Computed values

* NaGaTi2O6 (Cmcm), (010) surface: r2SCAN+rVV10 semilocal ionisation potential IP = E$_{vac}$ − E$_{V}$ 5.77 eV, electron affinity (semilocal DFT) 2.25 eV
* Mg7O6(OH)F (P-3m1), (0001) surface, against: CdTe: r2SCAN+rVV10 semilocal ionisation potential IP = E$_{vac}$ − E$_{V}$ 7.97 eV, electron affinity (semilocal DFT) 2.57 eV
* mercury beryllium oxide (HgBeO$_{2}$) (P2$_{1}$), (001) slab: r2SCAN+rVV10 semilocal ionisation potential IP = E$_{vac}$ − E$_{V}$ 7.18 eV, electron affinity (semilocal DFT) 5.44 eV
* ZnNiO3 (R-3), (0001) surface: r2SCAN+rVV10 semilocal ionisation potential IP = E$_{vac}$ − E$_{V}$ 6.63 eV, electron affinity (semilocal DFT) 5.39 eV
* SrTh(BO3)2 (Pmn21), (010) surface, against: GaN: r2SCAN meta-GGA (remark: about 2.1 eV more on a face of like energy) semilocal ionisation potential IP = E$_{vac}$ − E$_{V}$ 3.46 eV, electron affinity (semilocal DFT) -1.71 eV
* ordered HgIn0.5Ga0.5AlS4(100) (P-4): r2SCAN+rVV10 (remark: about 0.7 eV less on a face of like energy) semilocal ionisation potential IP = E$_{vac}$ − E$_{V}$ 7.20 eV, electron affinity (semilocal DFT) 4.81 eV
* RbTlPdI4 (Pmmm), (010) surface, against: TiO2: r2SCAN+rVV10 (remark: about 0.5 eV more on a face of like energy) semilocal ionisation potential IP = E$_{vac}$ − E$_{V}$ 5.31 eV, electron affinity (semilocal DFT) 4.37 eV
* lithium yttrium iodide (LiY$_{2}$I$_{3}$) (I4/mmm), (001) slab, against: water: r2SCAN+rVV10 semilocal ionisation potential IP = E$_{vac}$ − E$_{V}$ 3.98 eV, electron affinity (semilocal DFT) 3.27 eV
* sodium barium oxide (Na$_{2}$BaO$_{2}$) (P-3m1), (0001) slab: r2SCAN+rVV10 (remark: about 0.4 eV more on a face of like energy) semilocal ionisation potential IP = E$_{vac}$ − E$_{V}$ 2.95 eV, electron affinity (semilocal DFT) -0.42 eV
* copper zinc gallium sulfide (CuZn$_{10}$GaS$_{12}$) (P31m), (10-10) slab, against: water: r2SCAN meta-GGA semilocal ionisation potential IP = E$_{vac}$ − E$_{V}$ 4.87 eV, electron affinity (semilocal DFT) 3.94 eV
* SrCdSiSe$_{4}$ (110) (Ama2), against: water: r2SCAN meta-GGA semilocal ionisation potential IP = E$_{vac}$ − E$_{V}$ 5.98 eV, electron affinity (semilocal DFT) 3.43 eV
* GaGeO$_{2}$(AsO$_{4}$) (C2), (100) slab: r2SCAN+rVV10 (remark: a learned potential puts a cut that couldn't be used 0.86 J/m² lower) semilocal ionisation potential IP = E$_{vac}$ − E$_{V}$ 8.30 eV, electron affinity (semilocal DFT) 4.64 eV
* R-Nb$_{2}$O$_{5}$ (001) (C2/m): r2SCAN+rVV10 semilocal ionisation potential IP = E$_{vac}$ − E$_{V}$ 8.60 eV, electron affinity (semilocal DFT) 5.98 eV; vs lab value: Nb2O5 (phase not stated): ionisation energy 7.79 eV, electron affinity 4.25 eV (from conduction band minimum versus vacuum)
* SnBr2F2 (I4/mmm), (001) surface: r2SCAN+rVV10 semilocal ionisation potential IP = E$_{vac}$ − E$_{V}$ 7.38 eV, electron affinity (semilocal DFT) 5.57 eV
* HgSb$_{2}$O$_{6}$ (0001) (P-31m): r2SCAN+rVV10 semilocal ionisation potential IP = E$_{vac}$ − E$_{V}$ 7.50 eV, electron affinity (semilocal DFT) 6.34 eV
* Ba$_{2}$ZnAs$_{2}$S$_{6}$ (100) (P2$_{1}$), against: CdTe: r2SCAN+rVV10 semilocal ionisation potential IP = E$_{vac}$ − E$_{V}$ 5.22 eV, electron affinity (semilocal DFT) 3.19 eV